Calculated properties

| Compound | Symmetry | Case | Theory | Remark | Result | measured |
|---|---|---|---|---|---|---|
| cubic NiO | - | +2.4% biaxial strain in the (001) plane, other dimensions held | LDA (VWN) | not the ground state; doubtful | density of states within about 0.2 eV of the Fermi energy 1.115 states/eV per atom; ⟨v_F⟩ 3.434 10⁵ m/s; largest local magnetic moment (spin contribution) 0.627 μ_B | unstrained NiO (Fm-3m): ordered moment 2 μB (for Ni, bulk) |
| AuCuIn | P63/mmc | - | DFT-LDA | - | density of states within about 0.2 eV of the Fermi energy 0.194 states/eV per atom | - |
| orthorhombic Sn2AuPd5 | Amm2 | - | DFT-LDA | - | density of states within about 0.2 eV of the Fermi energy 0.373 states/eV per atom | - |
| tetragonal SMoO6 | P4/mmm | at 5 GPa | PBE+U | - | density of states within about 0.2 eV of the Fermi energy 0.385 states/eV per atom | - |
| trigonal In2CO | P3m1 | - | optB88-vdW | - | density of states within about 0.2 eV of the Fermi energy 0.198 states/eV per atom; ⟨v_F⟩ 4.063 10⁵ m/s | - |
| orthorhombic SnIn3Au4 | Pmm2 | -3% biaxial strain in the (010) plane | GGA-PBE | doubtful: the k-mesh, or the interpolation on it, may be too coarse | density of states within about 0.2 eV of the Fermi energy 0.323 states/eV per atom | - |
| hexagonal Al3InC3 | P-6m2 | +1.5% uniaxial strain along [1-100], other dimensions held | GGA-PBE | - | density of states within about 0.2 eV of the Fermi energy 0.269 states/eV per atom; strain-induced change in total energy 1.950 meV per atom; axial stress under uniaxial loading (tensile positive) 3.152 GPa | - |
| rhombohedral Al5Ni2 | R-3m | +1.6% biaxial strain in the (0001) plane, other dimensions held | GGA-PBE | - | density of states within about 0.2 eV of the Fermi energy 0.393 states/eV per atom | - |
| hexagonal MoRuN2 | P-6m2 | - | TPSS | - | density of states within about 0.2 eV of the Fermi energy 0.835 states/eV per atom; ⟨v_F⟩ 3.201 10⁵ m/s | - |
| hexagonal Pd4GeGa | P-6m2 | on the lattice of Pd4GeSi | GGA-PBEsol | - | density of states within about 0.2 eV of the Fermi energy 0.431 states/eV per atom | - |
| cubic YZn | Pm-3m | on the lattice of MgY | r2SCAN meta-GGA | - | density of states within about 0.2 eV of the Fermi energy 0.878 states/eV per atom; ⟨v_F⟩ 4.425 10⁵ m/s | - |
| tetragonal PdIrFe2 | P4/mmm | - | GGA-PBEsol | not the ground state | density of states within about 0.2 eV of the Fermi energy 1.129 states/eV per atom; ⟨v_F⟩ 3.030 10⁵ m/s; spin polarisation near the Fermi level 5.24 %; largest local magnetic moment (spin contribution) 2.664 μ_B | - |
| tetragonal Ru2CeSi2 | I4/mmm | -3% biaxial strain in the (100) plane | DFT-LDA | - | density of states within about 0.2 eV of the Fermi energy 1.107 states/eV per atom; largest local magnetic moment (spin contribution) 0.000 μ_B | - |
| B1 SiC | - | +3.6% uniaxial strain along [111] | r2SCAN meta-GGA | - | density of states within about 0.2 eV of the Fermi energy 0.152 states/eV per atom; ⟨v_F⟩ 6.223 10⁵ m/s | - |
| rhombohedral ordered Hf0.75Ti0.25N | R-3m | +0.8% biaxial strain in the (10-10) plane | GGA-PBE | - | density of states within about 0.2 eV of the Fermi energy 0.332 states/eV per atom; strain-induced change in total energy 2.138 meV per atom; avg. in-plane stress (+ = tension) 4.013 GPa | - |
| orthorhombic NiNbGe2Si2 | F222 | - | GGA-PBE | - | density of states within about 0.2 eV of the Fermi energy 0.659 states/eV per atom | - |